First-principles data

crystal, symmetry, theory, formation enthalpy [eV per atom]
YB2C2, I4/mcm, r²SCAN+D3(BJ), -0.6
Ti3Zn2Ga, Cmmm, PBEsol, -0.3